When Hf2TiNbGe2 [P-4m2] is calculated with HSE (remark: doubtful: it includes the strain energy of another functional's geometry), the formation energy is -0.75 eV per atom.
When GaSF [R3m] (under 6 GPa) is calculated with CHGNet 0.3.0+D3(BJ) (machine-learned potential), the volume is 17.2 Å³ per atom.
When CdHg3Te4 [I-42m] (at 1 GPa) is calculated with CHGNet 0.3.0 (machine-learned potential), the volume is 35.7 Å³ per atom.
We ran PBEsol on HSE06 bands + spin-orbit coupling on body-centered tetragonal ZnO (uniaxial strain ε = +1.6% along [001]) and found that its electron mobility at 300 K (mean over directions) is 363.9 cm²/(V s), its electron mobility at 300 K (along the stress) is 417.6 cm²/(V s) and its electron mobility at 300 K (across the stress, on average) is 337.1 cm²/(V s). When unstrained ZnO (zincite, P63mc) is measured, the electron mobility is 200 cm²/(V s) (lattice mobility).